First-principles data

crystal & space group & functional & remark & energy of mixing from GeSiO4 and TiSiO4 in the C2221 structure [meV/atom] \\
\hline
TiGeSi$_{2}$O$_{8}$ & C2, no. 5 & AM05 & doubtful: it includes the strain energy of another functional's geometry & 16.51 \\